Calculated properties

H₂O/Si(100)-p(2×2), clean surface with buckled dimers, coverage 0.85 per nm², intact
functional: r²SCAN+rVV10
deformation energy of the surface: 0.15 eV
deformation energy of the adsorbate: 0.02 eV
interaction energy of the deformed adsorbate and surface: -1.11 eV
nonlocal dispersion term of the adsorption energy: -0.10 eV
zero-point energy change on adsorption: 0.10 eV
highest harmonic wavenumber of the adsorbate: 3636 cm-1

GaMe3 adsorbed on bare rutile SnO2(110), coverage 0.78 per nm², intact
functional: r²SCAN+rVV10
remark: at best metastable, as a reacted form is lower in r2SCAN+rVV10
deformation energy of the surface: 0.14 eV
deformation energy of the adsorbate: 0.28 eV
interaction energy of the deformed adsorbate and surface: -1.67 eV
nonlocal dispersion term of the adsorption energy: -0.41 eV

HNEt2 adsorbed on α-quartz SiO2(0001) with 9.7 geminal silanols per nm², coverage 0.70 per nm², intact
functional: r²SCAN+rVV10
remark: at best metastable, as a reacted form is lower in r2SCAN+rVV10
deformation energy of the surface: 0.58 eV
deformation energy of the adsorbate: 0.06 eV
interaction energy of the deformed adsorbate and surface: -1.47 eV
nonlocal dispersion term of the adsorption energy: -0.31 eV

Si(OEt)4 adsorbed on hydroxylated bixbyite Y2O3(111), with 3.1 bridging OH per nm², coverage 0.52 per nm², intact
functional: r²SCAN+rVV10
deformation energy of the surface: 0.49 eV
deformation energy of the adsorbate: 2.56 eV
interaction energy of the deformed adsorbate and surface: -5.67 eV
nonlocal dispersion term of the adsorption energy: -0.75 eV

HCOOH on TiN(111) with surface NH groups at full coverage in the next nitrogen lattice positions, coverage 1.08 per nm², intact
functional: r²SCAN+rVV10
remark: an idealized termination
deformation energy of the surface: 0.16 eV
deformation energy of the adsorbate: 0.05 eV
interaction energy of the deformed adsorbate and surface: -0.78 eV
nonlocal dispersion term of the adsorption energy: -0.18 eV
zero-point energy change on adsorption: 0.02 eV
highest harmonic wavenumber of the adsorbate: 3024 cm-1

1,3-dimethylimidazol-2-ylidene adsorbed on Si0.5Ge0.5(100)-(2×1), with one H on each dimer atom, coverage 0.82 per nm², intact
functional: r²SCAN+rVV10
remark: one random arrangement of the alloy; at best metastable, as a reacted form is lower in r2SCAN+rVV10; a bond of the surface opens
deformation energy of the surface: 2.70 eV
deformation energy of the adsorbate: 0.14 eV
interaction energy of the deformed adsorbate and surface: -3.59 eV
nonlocal dispersion term of the adsorption energy: -0.42 eV

SiH3(NMe2) adsorbed on bare MgO(100), coverage 0.71 per nm², intact
functional: r²SCAN+rVV10
deformation energy of the surface: 0.48 eV
deformation energy of the adsorbate: 2.34 eV
interaction energy of the deformed adsorbate and surface: -4.05 eV
nonlocal dispersion term of the adsorption energy: -0.38 eV

adsorbed Co(CO)₃(NO) on hydroxylated alpha-Al₂O₃(0001), 15.3 bridging OH/nm², coverage 0.73 per nm², intact
functional: r²SCAN+rVV10
deformation energy of the surface: 0.01 eV
deformation energy of the adsorbate: 0.02 eV
interaction energy of the deformed adsorbate and surface: -0.54 eV
nonlocal dispersion term of the adsorption energy: -0.32 eV

AlMe2Cl on the (110) face of bare GaAs, coverage 0.74 per nm², intact
functional: r²SCAN+rVV10
deformation energy of the surface: 0.32 eV
deformation energy of the adsorbate: 0.72 eV
interaction energy of the deformed adsorbate and surface: -2.64 eV
nonlocal dispersion term of the adsorption energy: -0.36 eV

SiH2Cl2 adsorbed on bare W(110), coverage 0.88 per nm², intact
functional: r²SCAN+rVV10
remark: at best metastable, as a reacted form is lower in r2SCAN+rVV10
deformation energy of the surface: 0.16 eV
deformation energy of the adsorbate: 2.58 eV
interaction energy of the deformed adsorbate and surface: -5.87 eV
nonlocal dispersion term of the adsorption energy: -0.46 eV
zero-point energy change on adsorption: -0.04 eV
highest harmonic wavenumber of the adsorbate: 1650 cm-1

N₂ adsorbed on the β-Si₃N₄(0001) surface bearing 6.0 F and 6.0 NH groups per nm², coverage 0.67 per nm², intact
functional: r²SCAN+rVV10
deformation energy of the surface: 0.00 eV
deformation energy of the adsorbate: 0.00 eV
interaction energy of the deformed adsorbate and surface: -0.16 eV
nonlocal dispersion term of the adsorption energy: -0.09 eV
zero-point energy change on adsorption: 0.02 eV
highest harmonic wavenumber of the adsorbate: 2430 cm-1

Mo(CO)6 adsorbed on fluorinated monoclinic ZrO2(-111), with 18.0 F per nm², coverage 0.75 per nm², intact
functional: r²SCAN+rVV10
remark: the surface is metastable, as it has a lower form; a bond of the surface opens
deformation energy of the surface: 0.28 eV
deformation energy of the adsorbate: 0.07 eV
interaction energy of the deformed adsorbate and surface: -1.03 eV
nonlocal dispersion term of the adsorption energy: -0.45 eV

Mo(CO)6 adsorbed on Mo(110), with half a layer of O in threefold hollows (2×1), coverage 0.89 per nm², intact
functional: r²SCAN+rVV10
remark: at best metastable, as a reacted form is lower in r2SCAN+rVV10
deformation energy of the surface: 0.53 eV
deformation energy of the adsorbate: 2.24 eV
interaction energy of the deformed adsorbate and surface: -3.70 eV
nonlocal dispersion term of the adsorption energy: -0.89 eV

trisilylamine adsorbed on bare Ge(100), with buckled dimers (p(2×2)), coverage 0.78 per nm², intact
functional: r²SCAN+rVV10
remark: at best metastable, as a reacted form is lower in r2SCAN+rVV10
deformation energy of the surface: 0.16 eV
deformation energy of the adsorbate: 0.42 eV
interaction energy of the deformed adsorbate and surface: -1.38 eV
nonlocal dispersion term of the adsorption energy: -0.47 eV

Si(NCO)₄ on unpassivated, bare Cu(111), coverage 1.14 per nm², intact
functional: r²SCAN+rVV10
deformation energy of the surface: 0.00 eV
deformation energy of the adsorbate: 0.01 eV
interaction energy of the deformed adsorbate and surface: -0.77 eV
nonlocal dispersion term of the adsorption energy: -0.56 eV

Ta(NtBu)(NEt2)3 adsorbed on amorphous HfO2 with 6.7 OH per nm², coverage 0.42 per nm², intact
functional: r²SCAN+rVV10
remark: one small patch, and a learned potential made the glass; at best metastable, as a reacted form is lower in r2SCAN+rVV10
deformation energy of the surface: 0.19 eV
deformation energy of the adsorbate: 0.16 eV
interaction energy of the deformed adsorbate and surface: -1.86 eV
nonlocal dispersion term of the adsorption energy: -1.02 eV